Computed values

Crystal, Case, Theory, Remark, Result
"NH2/H-terminated Si(100)-(2×1) (one of each per dimer, all NH2 on the same side of the dimer row)", "band of the bend of NH bonded to Hf and Si (the higher in wavenumber of 2 such; one mode per cell) at the reacting site after the step N-H* + HfCl4 → N-HfCl3* + HCl, 1.2 nm² surface cell", PBEsol, "not checked against measurements; the product may have lower forms; rough, from few k-points", per-cell infrared absorption intensity summed over x and y in the surface plane 360 km/mol
β-Si3N4(0001) covered with NH2 (6.0 nm⁻²) and NH (6.0 nm⁻²), "band of the symmetric N-H stretch of weakly hydrogen-bonded NH2 bonded to Si (4 modes per cell) at the reacting site before the step N-H* + SiMe3(NMe2) → N-SiMe2(NMe2)* + CH4, 1.5 nm² surface cell", r2SCAN+rVV10, not checked against measurements, IR intensity per cell with the field normal to the surface 0.0 km/mol
"hydroxylated monoclinic HfO2(-111) with terminal OH, bridging OH and H2O densities of 2.3, 2.3 and 2.3 nm⁻² respectively", "band of the bend of OH bonded to two Hf (the higher in wavenumber of 2 such; 3 modes per cell), 1.3 nm² surface cell", r2SCAN+rVV10, not checked against measurements, IR intensity per cell with the field normal to the surface 13 km/mol
amorphous SiO2 with 4.1 OH/nm², "band of the symmetric C-H stretch of CH3 bonded to N (4 modes per cell) at the reacting site before the step O-H* + O-Hf(C5H5)(NMe2)2* → (O)2Hf(C5H5)(NMe2)* + HNMe2 (earlier: HfCp(NMe2)3 binds at O-H and loses NMe2 as HNMe2), 1.5 nm² surface cell", PBEsol, "not checked against measurements; one small patch, and a learned potential made the glass", IR intensity per cell with the field normal to the surface 18 km/mol